First-principles data

Within r²SCAN, cubic NaSi [Fm-3m] is found to have a calculated energy band gap of 0.00 eV.